According to PBEsol, SnGe3S2Se2 (Pm) (-2.4% uniaxial strain along [010]) has a hole effective mass (harmonic mean over directions) of 0.383 mₑ. According to PBEsol, ordered W<sub>0.75</sub>Mo<sub>0.25</sub>O<sub>3</sub> (P4/mmm) (remark: doubtful: the gap is so narrow that the bands may be inverted) has a hole effective mass (harmonic mean over directions) of 1.736 mₑ. At the r2SCAN+rVV10 level, LiYPCl (R3m) (+0.75% biaxial strain in the (0001) plane) (remark: doubtful) shows a hole effective mass (harmonic mean over directions) of 1.749 mₑ. According to PW91, As<sub>2</sub>B<sub>5</sub>P<sub>2</sub>Sb (I-4m2) has a hole effective mass (harmonic mean over directions) of 0.263 mₑ. According to PBEsol, Be<sub>3</sub>HgS<sub>2</sub>Se<sub>2</sub> (Pmm2) (remark: doubtful) has a hole effective mass (harmonic mean over directions) of 0.635 mₑ. At the PBE level, marcasite-type As<sub>2</sub>Ru (Pnnm) (-0.75% [010] uniaxial strain) (remark: doubtful) shows a hole effective mass (harmonic mean over directions) of 0.194 mₑ. At the PBE+D3(BJ) level, O<sub>4</sub>SZn<sub>2</sub> (P2/c) (+1.5% biaxial strain parallel to (001)) shows a hole effective mass (harmonic mean over directions) of 0.679 mₑ, an E<sub>strain</sub> of 1.252 meV/atom and an avg. in-plane stress (+ = tension) of 1.181 GPa. At the LDA level, BiBr<sub>3</sub> (P6<sub>3</sub>22) (biaxially strained by -4.5% in the (0001) plane, cell otherwise fixed) shows a hole effective mass (harmonic mean over directions) of 4.188 mₑ, an E<sub>strain</sub> of 34.86 meV/atom and an avg. in-plane stress (+ = tension) of -4.475 GPa. According to PBEsol, O<sub>4</sub>SiTe (Cmmm) (remark: doubtful: the gap is so narrow that the bands may be inverted) has a hole effective mass (harmonic mean over directions) of 0.511 mₑ. According to RPBE, ordered In<sub>1.5</sub>Al<sub>0.5</sub>O<sub>3</sub> (R-3) (R3 ordering, 12% unlike pairs) (remark: doubtful) has a hole effective mass (harmonic mean over directions) of 1.480 mₑ. According to LDA, Al<sub>2</sub>BaHfO<sub>6</sub> (P4/mmm) has a hole effective mass (harmonic mean over directions) of 2.113 mₑ. According to LDA, ClRe<sub>3</sub>S<sub>4</sub> (P-1) (+3% biaxial strain parallel to (001)) has a hole effective mass (harmonic mean over directions) of 0.902 mₑ. At the LDA (VWN) level, TiPBr (P3m1) shows a hole effective mass (harmonic mean over directions) of 1.644 mₑ. At the LDA level, O<sub>4</sub>SiTi (P-42<sub>1</sub>m) shows a hole effective mass (harmonic mean over directions) of 1.867 mₑ. According to GLLB-SC, ZnF2 (P3121) has a hole effective mass (harmonic mean over directions) of 2.690 mₑ. At the optB88-vdW level, ZrGeO4 (P-4m2) (remark: doubtful) shows a hole effective mass (harmonic mean over directions) of 1.628 mₑ. At the PBE level, Ba<sub>3</sub>HfO<sub>9</sub>Sn<sub>2</sub> (P4/mmm) shows a hole effective mass (harmonic mean over directions) of 1.619 mₑ. According to PBE, Br<sub>6</sub>Cs<sub>5</sub>Rb (P2/m) (-2.4% [100] uniaxial strain) (remark: doubtful) has a hole effective mass (harmonic mean over directions) of 1.379 mₑ. At the PBEsol level, Ga<sub>2</sub>LiNaSe<sub>4</sub> (C222<sub>1</sub>) (+1% [010] uniaxial strain) shows a hole effective mass (harmonic mean over directions) of 0.728 mₑ, an E<sub>strain</sub> of 0.145 meV/atom and an applied uniaxial stress (σ > 0 for tension) of 0.184 GPa. According to r2SCAN, TiSiC2 (P3m1) (remark: doubtful) has a hole effective mass (harmonic mean over directions) of 3.479 mₑ. At the GLLB-SC level, spinel Y2CdS4 (Fd-3m) (+3% biaxial strain in the (001) plane) shows a hole effective mass (harmonic mean over directions) of 0.757 mₑ. At the PBE+D3(BJ) level, CdSn2ZnO4 (Pmm2) (remark: doubtful) shows a hole effective mass (harmonic mean over directions) of 1.485 mₑ. At the PBEsol level, BaO<sub>6</sub>SrZr<sub>2</sub> (Amm2) (remark: doubtful) shows a hole effective mass (harmonic mean over directions) of 1.310 mₑ. According to PBEsol, GeIn<sub>2</sub>O<sub>6</sub>Sn (R3) (remark: doubtful) has a hole effective mass (harmonic mean over directions) of 1.877 mₑ. According to PBE, C<sub>2</sub>HfSi (P6<sub>3</sub>mc) (+0.8% biaxial strain parallel to (0001)) has a hole effective mass (harmonic mean over directions) of 0.462 mₑ. According to r2SCAN, Ba3MgNb2O9 (P-3m1) (at 5 GPa) (remark: doubtful) has a hole effective mass (harmonic mean over directions) of 1.263 mₑ. At the PBE level, Li<sub>2</sub>NbO<sub>6</sub>Ta (R-3) shows a hole effective mass (harmonic mean over directions) of 1.775 mₑ, a G<sub>VRH</sub> of 98.52 GPa, a VRH Young's modulus of 240.5 GPa, a stiffness matrix element C11 of 264.6 GPa and a stiffness matrix element C12 of 50.41 GPa. According to PBEsol, GeN<sub>4</sub>SiZn<sub>2</sub> (Pc) (+0.75% biaxial strain parallel to (001)) has a hole effective mass (harmonic mean over directions) of 1.066 mₑ, an E<sub>strain</sub> of 1.375 meV/atom and an avg. in-plane stress (+ = tension) of 2.857 GPa. According to PBEsol, Al<sub>7</sub>As<sub>5</sub>P<sub>2</sub> (R3m) has a hole effective mass (harmonic mean over directions) of 0.284 mₑ. According to GLLB-SC, Br<sub>2</sub>Te (P4<sub>2</sub>/mnm) has a hole effective mass (harmonic mean over directions) of 1.213 mₑ. According to PBE, AlGa<sub>2</sub>N<sub>3</sub> (Cc) (-1.5% axial strain along [100] at fixed cross-section) has a hole effective mass (harmonic mean over directions) of 0.522 mₑ, an E<sub>strain</sub> of 2.732 meV/atom and an applied uniaxial stress (σ > 0 for tension) of -5.216 GPa. At the r2SCAN level, O<sub>5</sub>WZr (I4mm) (same cell size and shape as TiWO<sub>5</sub>) (remark: doubtful) shows a hole effective mass (harmonic mean over directions) of 1.518 mₑ.